According to r2SCAN-D4/SMD//B3LYP-D4, the aqueous cleavage of the Si-O bond of Si(OH)3-OC2H5 (a cluster model of deposited SiO2) by HF2⁻ (3 additional explicit H₂O, etchant at 1 mol L⁻¹, associative reaction path) (remark: this method missed its lab check) has an overall free-energy barrier ΔG‡ (25 °C, largest climb from the reactants or any earlier minimum) of 45.2 kJ mol⁻¹ and a log10(k_Eyring/s⁻¹) per bond at 25 °C with 1 mol/L etchant of 4.9.
According to r2SCAN-D4/SMD//B3LYP-D4, aqueous-phase acidic hydrolysis of the silicon–nitrogen bond by H3O⁺ in silicon nitride modeled as the Si(OH)3-NH2 cluster (2 additional explicit H₂O, etchant at 1 mol L⁻¹, associative reaction path) (remark: this method missed its lab check; ωB97M-V's Si-N barriers are far below those from measured etch rates) has an overall free-energy barrier ΔG‡ (25 °C, largest climb from the reactants or any earlier minimum) of 26.8 kJ mol⁻¹ and a log10(k_Eyring/s⁻¹) per bond at 25 °C with 1 mol/L etchant of 8.1.